Computed values

Ba5Pt2Ga2O5 [P4/mmm] / r2SCAN / net magnetic moment: 0.00 μB/atom